Simulation summary

r2SCAN run on As impurity in Al at T = 400 K finished: grain-boundary segregation free energy ΔG_seg = -0.514 eV, lowest site segregation energy ΔE_seg = -0.600 eV, solute misfit volume = 3.06 Å^3
r2SCAN+rVV10 run on P-62m Pd2Ge(11-21) covered by Fm-3m Pt(111) finished: work of separation = 3.53 J m-2, shortest interfacial contact distance = 2.42 Å, work function of Pt minus that of Pd2Ge = 0.869 eV
r2SCAN+rVV10 run on Rh(111) on CaZrO3(001) (orthorhombic perovskite structure) (remark: this method failed a lab check: a work of adhesion's change between two substrates) finished: work of separation = 1.57 J m-2, adhesion work (no more than twice the surface energy of the metal) = 1.57 J m-2, wetting angle = 114 deg
r2SCAN+rVV10 run on P-3m1 Ag2BaS2(0001) covered by I-4 Ni3P(110) (remark: this method failed a lab check: work of separation) finished: work of separation = 1.24 J m-2
r2SCAN+rVV10 with HSE06 band edges run on R-3c AlF3(11-20)/P3221 SiO2(01-11) heterojunction, lattice match 3 finished: band offset VBM(AlF3) − VBM(SiO2) = -2.73 eV, band offset CBM(AlF3) − CBM(SiO2) = 0.156 eV
r2SCAN+rVV10 with HSE06 band edges run on F-43m ScAuSn(100)/I4/mmm Ca4Bi2O(001) heterojunction finished: band offset VBM(ScAuSn) − VBM(Ca4Bi2O) = 0.854 eV, band offset CBM(ScAuSn) − CBM(Ca4Bi2O) = 0.0865 eV
r2SCAN+rVV10 with HSE06 band edges run on Fm-3m NaCl(100)/Fd-3m Si(100) heterojunction finished: band offset VBM(NaCl) − VBM(Si) = -3.72 eV, band offset CBM(NaCl) − CBM(Si) = 1.85 eV
r2SCAN+rVV10 run on I-42d AgGaS2(110) covered by I4/mcm Ni2B(101) (remark: this method failed a lab check: work of separation) finished: work of separation = 1.90 J m-2
r2SCAN run on orthorhombic Y2MnC4 (#72) finished: largest local moment = 2.49 Bohr magnetons, saturation magnetisation μ_0M_s = 0.00 T, magnitude of the spin polarization at the Fermi level = 0.00 %, FM stabilisation energy against the most favourable competing order = -104 meV per magnetic atom
r2SCAN+rVV10 run on bilayer with BiI3 on top of MoS2 finished: Eb = 12.4 meV Å⁻², interlayer distance = 3.55 Å, interface dipole = -0.0782 eV
HSE06 with spin–orbit coupling run on In0.1875Al0.125Ga0.6875As/In0.125Ga0.875As0.8125P0.1875 heterojunction, strained to GaAs (001) finished: band offset CBM(In0.125Ga0.875As0.8125P0.1875) − CBM(In0.1875Al0.125Ga0.6875As) = 0.0156 eV, band offset VBM(In0.1875Al0.125Ga0.6875As) − VBM(In0.125Ga0.875As0.8125P0.1875) = 0.0570 eV, theoretical energy gap of In0.1875Al0.125Ga0.6875As = 1.23 eV, theoretical energy gap of In0.125Ga0.875As0.8125P0.1875 = 1.30 eV
r2SCAN+rVV10 with HSE06 band edges run on film of Fm-3m Pt(111) on Pmn21 Cu2CdSiS4(010) (remark: this method failed a lab check: a barrier's change between two metals on one substrate) finished: n-SBH = 1.54 eV, p-SBH = 0.820 eV
HSE06 with r2SCAN's spin-orbit shift run on bilayer with WSe2 on top of PbI2 finished: theoretical energy gap of PbI2 = 2.54 eV, theoretical energy gap of WSe2 = 1.72 eV
r2SCAN+rVV10 run on Fm-3m K2PtCl6(100) covered by Fm-3m TiN(100) (remark: this method failed a lab check: work of separation) finished: work of separation = 1.04 J m-2
r2SCAN+rVV10 with HSE06 band edges run on TiS2 contact to ML SnS2 (remark: this method failed a lab check: a barrier's change between two contacts, against spectra) finished: n-SBH = 0.846 eV, p-SBH = 1.62 eV
r2SCAN run on rhombohedral CdAlBiTe (#160) finished: electronic part of the relative permittivity at the r²SCAN level = 11.78
HSE06 with spin–orbit coupling run on ZnS/MgS heterojunction, strained to Zn0.5Mg0.5S (001) finished: band offset CBM(MgS) − CBM(ZnS) = 0.328 eV, band offset VBM(ZnS) − VBM(MgS) = 1.04 eV, theoretical energy gap of ZnS = 3.18 eV, theoretical energy gap of MgS = 4.55 eV
r2SCAN+rVV10 run on I4/mmm VNi3(112) covered by I4/mmm In(101) finished: work of separation = 2.71 J m-2, shortest interfacial contact distance = 2.48 Å, work function of In minus that of VNi3 = -1.17 eV
r2SCAN+rVV10 run on Im-3m Cs(111) covered by I41/amd Sn(110), lattice match 4 finished: work of separation = 0.961 J m-2, shortest interfacial contact distance = 3.63 Å, work function of Sn minus that of Cs = 2.58 eV
r2SCAN+rVV10 with HSE06 band edges run on film of Pnma Ni2Si(001) on Pna21 CdP2(100) (remark: this method failed a lab check: a barrier's change between two metals on one substrate) finished: n-SBH = 1.11 eV, p-SBH = 1.01 eV
r2SCAN+rVV10 run on Ru(0001) bonded to SrHfO3(001) (orthorhombic perovskite type) (remark: this method failed a lab check: a work of adhesion's change between two substrates) finished: work of separation = 1.66 J m-2, adhesion work (no more than twice the surface energy of the metal) = 1.66 J m-2, wetting angle = 119 deg
r2SCAN+rVV10 run on I-42d ZnGeAs2(100) on Cmc21 SrBi2Ta2O9(100) finished: shortest interfacial contact distance = 1.82 Å, interface dipole = -0.622 eV
r2SCAN+rVV10 with HSE06 band edges run on R-3m Sr2NI(0001)/I-42d MgGeAs2(110) heterojunction finished: band offset VBM(Sr2NI) − VBM(MgGeAs2) = -0.939 eV, band offset CBM(Sr2NI) − CBM(MgGeAs2) = 0.347 eV
r2SCAN+rVV10 with HSE06 band edges run on P-3m1 La2O3(0001) on I4/mmm Ba2HfS4(001) finished: band offset VBM(La2O3) − VBM(Ba2HfS4) = -1.11 eV, band offset CBM(La2O3) − CBM(Ba2HfS4) = 2.54 eV
r2SCAN+rVV10 with HSE06 band edges run on bilayer with CdBr2 on top of ZrSSe (remark: this method failed a lab check: barrier for holes) finished: band offset VBM(ZrSSe) − VBM(CdBr2) = 1.57 eV
r2SCAN+rVV10 run on P-6m2 WC(10-10) covered by P21/c Pd7Se2(10-1) finished: work of separation = 3.12 J m-2, shortest interfacial contact distance = 1.93 Å, work function of Pd7Se2 minus that of WC = -0.628 eV
r2SCAN+rVV10 run on Pm-3n Nb3Au(111) covered by P63/mmc PdTe(0001) finished: shortest interfacial contact distance = 2.78 Å
r2SCAN+rVV10 run on Cmc21 Ge2ON2(110) covered by Fm-3m Pt(110) (remark: this method failed a lab check: work of separation) finished: work of separation = 2.17 J m-2
r2SCAN+rVV10 run on R-3m YOF(0001) covered by R-3m Ba2NF(0001) finished: work of separation = 1.00 J m-2, shortest interfacial contact distance = 2.19 Å, interface dipole = 0.164 eV
r2SCAN+rVV10 with HSE06 band edges run on bilayer with SnS2 on top of PtTeS (remark: this method failed a lab check: barrier for holes) finished: band offset VBM(PtTeS) − VBM(SnS2) = 0.923 eV
r2SCAN+rVV10 with HSE06 band edges run on R-3c RhF3(01-12)/R-3c InBO3(10-11) heterojunction finished: band offset VBM(RhF3) − VBM(InBO3) = 0.108 eV, band offset CBM(RhF3) − CBM(InBO3) = -1.45 eV
r2SCAN+rVV10 run on Immm Na2PtO2(001) covered by I-42d MgGeP2(110) finished: work of separation = 0.497 J m-2, shortest interfacial contact distance = 2.05 Å, interface dipole = 1.61 eV